LaMnAs2 [I4/mmm] was studied in DFT-r2SCAN, where its EFG tensor eigenvalue Vzz for La equals -2.22 ×10²¹ V/m², its asymmetry parameter of the electric field gradient at La equals 0.00, its unsigned quadrupole coupling constant (QCC) of La equals 11.1 MHz, its frequency of the uppermost La NQR line equals 2.37 MHz, its EFG tensor eigenvalue Vzz for Mn equals 0.73 ×10²¹ V/m² and its asymmetry parameter of the electric field gradient at Mn equals 0.00.
Within DFT-r2SCAN, K3Pt2O4 [Cmcm] is found to have an EFG tensor eigenvalue Vzz for O of -7.44 ×10²¹ V/m², an asymmetry parameter of the electric field gradient at O of 0.73, an unsigned quadrupole coupling constant (QCC) of O of 4.61 MHz and a frequency of the uppermost O NQR line of 1.27 MHz.
Ti2Fe2Ni2GaAl [P-4m2] was studied in DFT-r2SCAN, where its EFG tensor eigenvalue Vzz for Ga equals 0.26 ×10²¹ V/m², its asymmetry parameter of the electric field gradient at Ga equals 0.00, its unsigned quadrupole coupling constant (QCC) of Ga equals 1.09 MHz, its frequency of the uppermost Ga NQR line equals 0.546 MHz and its EFG tensor eigenvalue Vzz for Al equals 0.02 ×10²¹ V/m².
Ca2CuIn3 [Cm] was studied in DFT-r2SCAN, where its EFG tensor eigenvalue Vzz for Cu equals 2.27 ×10²¹ V/m², its asymmetry parameter of the electric field gradient at Cu equals 0.01, its unsigned quadrupole coupling constant (QCC) of Cu equals 12.1 MHz and its frequency of the uppermost Cu NQR line equals 6.03 MHz.
AgVTeO5 [P21/c] was studied in DFT-r2SCAN, where its EFG tensor eigenvalue Vzz for Ag equals -3.51 ×10²¹ V/m², its asymmetry parameter of the electric field gradient at Ag equals 0.22, its EFG tensor eigenvalue Vzz for V equals -2.61 ×10²¹ V/m², its asymmetry parameter of the electric field gradient at V equals 0.90, its unsigned quadrupole coupling constant (QCC) of V equals 3.28 MHz and its frequency of the uppermost V NQR line equals 0.642 MHz.
Na3Sr3Sb2P [P-62m] was studied in r2SCAN+rVV10, where its EFG tensor eigenvalue Vzz for Na equals 0.45 ×10²¹ V/m², its asymmetry parameter of the electric field gradient at Na equals 0.78, its unsigned quadrupole coupling constant (QCC) of Na equals 1.13 MHz, its frequency of the uppermost Na NQR line equals 0.617 MHz, its EFG tensor eigenvalue Vzz for Sr equals 3.66 ×10²¹ V/m² and its asymmetry parameter of the electric field gradient at Sr equals 0.19.
Within DFT-r2SCAN, VRuP [P-62m] is found to have an EFG tensor eigenvalue Vzz for V of 6.02 ×10²¹ V/m², an asymmetry parameter of the electric field gradient at V of 0.32, an unsigned quadrupole coupling constant (QCC) of V of 7.57 MHz, a frequency of the uppermost V NQR line of 1.61 MHz, an EFG tensor eigenvalue Vzz for Ru of -2.56 ×10²¹ V/m² and an asymmetry parameter of the electric field gradient at Ru of 0.75.
Within DFT-r2SCAN, Cu2Au5Zn2 [C2/m] is found to have an EFG tensor eigenvalue Vzz for Cu of -1.51 ×10²¹ V/m², an asymmetry parameter of the electric field gradient at Cu of 0.10, an unsigned quadrupole coupling constant (QCC) of Cu of 8.02 MHz, a frequency of the uppermost Cu NQR line of 4.02 MHz, an EFG tensor eigenvalue Vzz for Zn of 2.84 ×10²¹ V/m² and an asymmetry parameter of the electric field gradient at Zn of 0.14.
Ta3SiTe6 [Pnma] was studied in r2SCAN+rVV10, where its EFG tensor eigenvalue Vzz for Si equals -7.19 ×10²¹ V/m² and its asymmetry parameter of the electric field gradient at Si equals 0.59.
SrRhCu [Imma] was studied in DFT-r2SCAN, where its EFG tensor eigenvalue Vzz for Sr equals -0.82 ×10²¹ V/m², its asymmetry parameter of the electric field gradient at Sr equals 0.37, its unsigned quadrupole coupling constant (QCC) of Sr equals 6.04 MHz, its frequency of the uppermost Sr NQR line equals 0.995 MHz, its EFG tensor eigenvalue Vzz for Rh equals -8.14 ×10²¹ V/m² and its asymmetry parameter of the electric field gradient at Rh equals 0.18.
Within r2SCAN+rVV10, LaY2Sb3 [Immm] is found to have an EFG tensor eigenvalue Vzz for La of -2.47 ×10²¹ V/m², an asymmetry parameter of the electric field gradient at La of 0.28, an unsigned quadrupole coupling constant (QCC) of La of 12.3 MHz, a frequency of the uppermost La NQR line of 2.62 MHz, an EFG tensor eigenvalue Vzz for Y of 1.22 ×10²¹ V/m² and an asymmetry parameter of the electric field gradient at Y of 0.10.
Li6BeZrF12 [I4_1/amd] was studied in DFT-r2SCAN, where its EFG tensor eigenvalue Vzz for Be equals -0.041 ×10²¹ V/m², its asymmetry parameter of the electric field gradient at Be equals 0.00, its unsigned quadrupole coupling constant (QCC) of Be equals 0.053 MHz, its frequency of the uppermost Be NQR line equals 0.026 MHz, its EFG tensor eigenvalue Vzz for Zr equals 1.76 ×10²¹ V/m² and its asymmetry parameter of the electric field gradient at Zr equals 0.00.